DFT results

Q: What does HISS give for Cr at the La position (Cr_La) in hexagonal La2O3 (net spin 1 μB at charge +2 and 2 μB at charge +1) (remark: such values missed their lab check)?
A: The vertical PL energy, conduction band electron captured by the defect at q = +2 is 3.12 eV and the E_opt (vertical), electron photoionization to the conduction band from charge +1 is 5.84 eV.

Task: estimate the DD-r2SCAN result for an interstitial W atom (W_i) in baddeleyite-type HfO2 (net spin 1 μB at charge +3 and 0 μB at charge +2) (remark: the host also self-traps holes; such values missed their lab check).
Answer: vertical photoluminescence energy for hole capture at charge +2 2.78 eV and vertical photoionisation energy for hole release from charge state +3 4.56 eV

Q: What does HISS give for the Mn-S pair (Mn_Ga–S_N) in wurtzite GaN (P63mc) (net spin 3 μB at charge +2 and 4 μB at charge +1) (remark: the pair isn't bound at some charges; such values missed their lab check)?
A: The vertical PL energy, conduction band electron captured by the defect at q = +2 is 3.16 eV and the vertical photoionisation energy for hole release from charge state +2 is 0.90 eV.

Q: What does DD-r2SCAN give for F at the O position (F_O) in ordered Hf0.5Zr0.5O2 (Pc) (on the O site with 1 Hf + 2 Zr neighbours at a mean 2.11 Å, net spin 0 μB at charge +1 and 1 μB at charge 0, in a metastable form at charge +1) (remark: the host also self-traps holes; such values missed their lab check)?
A: The vertical photoluminescence energy for hole capture at charge 0 is 4.61 eV.

Q: What does DD-r2SCAN give for Se on O's site in monoclinic ZrO2 (P21/c) (on the O site with 4 Zr neighbours at a mean 2.21 Å, net spin 1 μB at charge +5 and 0 μB at charge +4) (remark: it has rearranged away from the named sites; one charge is never the lowest (negative U); an unsure charge correction; such values missed their lab check)?
A: The vertical PL energy, conduction band electron captured by the defect at q = +5 is 4.47 eV.

Task: estimate the HISS result for an interstitial H atom (H_i) in bixbyite Y2O3 (net spin 1 μB at charge 0 and 0 μB at charge -1, in a metastable form at charge 0) (remark: one charge is never the lowest (negative U); the host also self-traps holes; such values missed their lab check).
Answer: vertical photoluminescence energy for hole capture at charge -1 0.82 eV and vertical photoionisation energy for hole release from charge state 0 3.99 eV

Q: What does HISS give for F on O's site next to Sn on Si's site in α-quartz SiO2 (P3221) (net spin 0 μB at charge +1 and 1 μB at charge 0, in a metastable form at charge +1) (remark: it has rearranged away from the named sites; such values missed their lab check)?
A: The vertical PL energy, conduction band electron captured by the defect at q = +1 is 2.08 eV, the E_opt (vertical), electron photoionization to the conduction band from charge 0 is 6.50 eV, the vertical photoluminescence energy for hole capture at charge 0 is 2.47 eV and the vertical photoionisation energy for hole release from charge state +1 is 6.89 eV.

Task: estimate the HISS result for Zn at the Ti position (Zn_Ti) in rutile TiO2 (net spin 1 μB at charge -1 and 0 μB at charge -2) (remark: one charge is never the lowest (negative U); depends on the cell's size; such values missed their lab check).
Answer: vertical PL energy, conduction band electron captured by the defect at q = -1 1.61 eV

Q: What does HISS give for the Ge-vacancy pair (Ge_Al–v_O) in α-Al2O3 (R-3c) (net spin 1 μB at charge +2 and 0 μB at charge +1) (remark: one charge is never the lowest (negative U); such values missed their lab check)?
A: The vertical PL energy, conduction band electron captured by the defect at q = +2 is 4.56 eV, the E_opt (vertical), electron photoionization to the conduction band from charge +1 is 8.61 eV, the vertical photoluminescence energy for hole capture at charge +1 is 0.84 eV and the vertical photoionisation energy for hole release from charge state +2 is 4.88 eV.

Q: What does DD-r2SCAN give for an interstitial N atom (N_i) in diamond (C) (net spin 0 μB at charge +1 and 1 μB at charge 0) (remark: such values missed their lab check)?
A: The vertical PL energy, conduction band electron captured by the defect at q = +1 is 4.72 eV, the E_opt (vertical), electron photoionization to the conduction band from charge 0 is 4.97 eV, the vertical photoluminescence energy for hole capture at charge 0 is 0.62 eV and the vertical photoionisation energy for hole release from charge state +1 is 0.86 eV.

Task: estimate the r²SCAN result for a missing Sc atom (v_Sc) in cubic Sc2O3 (on the Sc site with 6 O neighbours at a mean 2.12 Å, net spin 0 μB at charge +1 and 1 μB at charge 0) (remark: the spin is unsure; may be a broken-symmetry spin state; such energies were too low in their lab check).
Answer: vertical PL energy, conduction band electron captured by the defect at q = +1 3.32 eV and vertical photoionisation energy for hole release from charge state +1 1.11 eV

Task: estimate the HSE06 result for Co at the In position (Co_In) in cubic In2O3 (on the In site with 6 O neighbours at a mean 2.18 Å, net spin 1 μB at charge +1 and 2 μB at charge 0, in a metastable form at charge 0) (remark: a lower electronic state was found; such energies were too low in their lab check).
Answer: vertical PL energy, conduction band electron captured by the defect at q = +1 0.37 eV and E_opt (vertical), electron photoionization to the conduction band from charge 0 2.35 eV

Q: What does HSE06 give for interstitial H in cubic BAs (F-43m) (net spin 1 μB at charge 0 and 0 μB at charge -1, in a metastable form at charge 0) (remark: such energies were too low in their lab check)?
A: The vertical PL energy, conduction band electron captured by the defect at q = 0 is 0.69 eV, the E_opt (vertical), electron photoionization to the conduction band from charge -1 is 1.39 eV, the vertical photoluminescence energy for hole capture at charge -1 is 0.44 eV and the vertical photoionisation energy for hole release from charge state 0 is 1.13 eV.

Task: estimate the DD-r2SCAN result for Re on Cd's site in zinc-blende CdTe (F-43m) (net spin 0 μB at charge +1 and 1 μB at charge 0, in a metastable form at charge 0) (remark: a lower electronic state was found; such values missed their lab check).
Answer: vertical PL energy, conduction band electron captured by the defect at q = +1 0.19 eV, E_opt (vertical), electron photoionization to the conduction band from charge 0 0.69 eV, vertical photoluminescence energy for hole capture at charge 0 1.11 eV and vertical photoionisation energy for hole release from charge state +1 1.61 eV

Task: estimate the DD-r2SCAN result for the Zn-Cu pair (Zn_Si–Cu_i) in diamond cubic Si (net spin 1 μB at charge 0 and 0 μB at charge -1) (remark: such values missed their lab check).
Answer: vertical PL energy, conduction band electron captured by the defect at q = 0 0.68 eV, E_opt (vertical), electron photoionization to the conduction band from charge -1 0.87 eV, vertical photoluminescence energy for hole capture at charge -1 0.28 eV and vertical photoionisation energy for hole release from charge state 0 0.47 eV

Q: What does HSE06 give for Co at the B position (Co_B) in BN (F-43m) (net spin 1 μB at charge +1 and 2 μB at charge 0) (remark: such energies were too low in their lab check)?
A: The vertical PL energy, conduction band electron captured by the defect at q = +1 is 4.26 eV, the E_opt (vertical), electron photoionization to the conduction band from charge 0 is 5.26 eV, the vertical photoluminescence energy for hole capture at charge 0 is 0.53 eV and the vertical photoionisation energy for hole release from charge state +1 is 1.53 eV.